- EuTiCr3As5 (space group R3m): r²SCAN net moment 0.4 μB/atom